DFT results

Calculations on bond scission in Zr(CH3O)(CH3)* to give Zr(CH3O)* and CH3* on ZrSi2(021) with Si termination (axis convention c < a < b) with r²SCAN+rVV10//rev-vdW-DF2 (remark: the same calculation in rev-vdW-DF2 missed its lab check) yield a transition-state energy relative to the adsorbed reactant of 0.26 eV.

With RPBE//rev-vdW-DF2, we obtain for Si2H6* → SiH3SiH2* + H* on Mo(321) precovered with 10.8 F/nm² (supercell area of 1.11 nm²) (remark: not checked against measurements; an adsorbate has partly split; an adsorbed state may be short-lived; it may split as it lands) an energy change of the surface reaction, each species adsorbed on its own of -0.42 eV.